First-principles data

LuPo (Fm-3m, no. 225), (110) surface, film 10.9 angstroms in thickness by PET-MAD-S 1.6 (machine-learned potential) => surface formation energy 0.58 J m⁻²
TiNb2Mo (Fm-3m), (110) surface, 9.1 Å film by HSE06 (remark: doubtful: it includes the strain energy of another functional's geometry) => surface formation energy 2.27 J m⁻²
PdAu2Zn6 (C2/m, no. 12), (100) surface, film 4.2 angstroms in thickness by r²SCAN => surface formation energy 1.19 J m⁻²
Sr2Ta2O7 (C2/m, no. 12), (110) surface, film 16.7 angstroms in thickness by HSE12s+SOC (remark: doubtful: it includes the strain energy of another functional's geometry) => surface formation energy 0.60 J m⁻²